Computed values

At the LAK on r²SCAN geometries level, an In atom (bonded to 6 O at 2.11 to 2.44 Å) in a-InGaZnO (In:Ga:Zn = 3:2:1) (quenched structure 5, no defects) (remark: such values missed their lab check, which had only other elements; a learned potential made the glass) shows a C_Q (e²qQ/h) of ¹¹⁵In of 217 MHz.